DFT results

| formula | symmetry | system | functional | density of states within about 0.4 eV of the Fermi level [states/eV per atom] |
|---|---|---|---|---|
| MgYSn2 | I-42m | neutral Y-on-Mg antisite, 32-atom cell | PBEsol | 0.321 |